Simulation summary

Task: estimate the rev-vdW-DF2 result for the band of the Mo-Cl stretch of Cl bonded to Mo (one mode per cell) at the reacting site after the step O-MoCl4* + H2O → O-MoCl3(OH)* + HCl (earlier: MoCl5 binds at O-H and loses Cl as HCl) on α-cristobalite SiO2(101) with 4.9 single silanols per nm² (1.6 nm² cell) (remark: such values missed their lab check in r2SCAN+rVV10; the product may have lower forms; less sure, as it couples to atoms that were held).
Answer: vibrational frequency in the harmonic approximation 404 1/cm

Task: estimate the rev-vdW-DF2 result for the band of the Si-Cl stretch of Cl bonded to Si (mixed with the motion of the slab's own bonds; one mode per cell) at the reacting site after the step GaCl3(g) → GaCl2* + Cl* (at two bonded surface atoms (bare Si and bare Si)) on otherwise H-covered Si(110) (1.3 nm² cell) (remark: the product may have lower forms).
Answer: vibrational frequency in the harmonic approximation 492 1/cm

Task: estimate the RPBE at r2SCAN's lattice result for a complex of Cu in an interstitial position and N replacing O in sapphire (alumina) (charge 0, C1 symmetry, local vibrational mode: the only one) (remark: its lab check passed, but had no case like this; may lie within the host's longitudinal optical band).
Answer: vibrational frequency in the harmonic approximation 892 1/cm

Q: What does PBEsol at r2SCAN's lattice give for a complex of Si replacing Hf and C replacing O in hafnium oxide [Pca21, no. 29] (charge +2, at a 4-fold site of O, C1 symmetry, local vibrational mode: the 2nd highest of 3) (remark: its lab check passed, but had no case like this; the structure may be metastable in r2SCAN)?
A: The harmonic vibrational frequency (96-site supercell, single k-point) is 874 1/cm.

Task: estimate the DFT (r2SCAN) result for a complex of a Ge vacancy and C at a substitutional site in germanium (at the measured lattice, charge -2, C3v symmetry, local vibrational mode: the only one, 2-fold degenerate).
Answer: vibrational frequency in the harmonic approximation 637 1/cm, harmonic vibrational frequency (64-site supercell, single k-point) 606 1/cm and harmonic LVM frequency (defect carbon as ¹³C instead of ¹²C) 614 1/cm